Simulation summary

Crystal  Symmetry  System  Theory  Volume [Å³ per atom]
Sr3N2  #12  -  r2SCAN meta-GGA  21.4
Y4Sb3Se  #25  -  mBEEF  29.4
Mg2HgZn2Se5  #119  -  DFT (PBEsol)  25.1
Sr2AgBi  #123  ordering with P4/mmm symmetry, 33% of pairs unlike  r2SCAN meta-GGA  32.6
Ge2Si5C  #156  pressure: 6 GPa  DFT (PBEsol)  17.0
Bi2Sb2Te3S3  Pm  -  r2SCAN+rVV10  29.8
Fe3Ir  #194  (0001) biaxial strain, ε = -1.5%  r2SCAN meta-GGA  10.8
SeF6  #229  pressure: 6 GPa  vdW-DF  13.7
Ta5W3N6  C2/m  -  PET-OMat-S (machine-learned potential)  11.6
PbRu2S6  #162  -  DFT-LDA  17.9
IrTl2BiO8  #65  -  r2SCAN meta-GGA  13.7
Y6MoO12  #148  -  HSE06 hybrid DFT  13.4
Pt2AgIn4  R-3m  -  MACE-MPA-0 (machine-learned potential)  23.0
Ti3S4Se2  P3m1  -  rev-vdW-DF2  20.3
Mn14RuCo  #123  -  MACE-MPA-0 (machine-learned potential)  11.4
Li2CdSiTe4  #121  ε_[001] = -2.25%, uniaxial  r2SCAN meta-GGA  30.3